Computed values

[HSE06 hybrid DFT] MgTaRh2 (P4/mmm) (remark: doubtful: it relaxed to a cell whose proportions differ from the given one's by over 8%): V/N = 15.6 Å³ per atom